{"formula": "AsNiSb", "sg": "Pmn2₁, no. 31", "xc": "r2SCAN", "atomic volume [Å3/atom]": 18.6}
{"formula": "As₄BaCu₄Ra", "sg": "P4mm, no. 99", "xc": "r²SCAN, for the best-conducting or the mean polarisation", "remark": "above a zero of ε1 at 1.97 eV that is too damped to count", "energy of the lowest-lying plasmon mode for the most conducting or the mean polarization [eV]": 12.69}
{"formula": "lead squarate (PbC₄O₄)", "sg": "I4/mcm, no. 140", "xc": "r²SCAN, of the electrons alone, at long wavelengths", "birefringence magnitude": 0.357, "index of refraction": 2.109}
{"formula": "alpha-mercuric iodide", "measured": "band gap = 2.1 eV (tetragonal (red), single crystal), density = 6.4 g/cm³ (α, tetragonal)", "xc": "HSE06+D3", "theoretical direct band gap [eV]": 2.05, "density [g/cc]": 6.52, "energy relative to competing phases [meV/atom]": -74}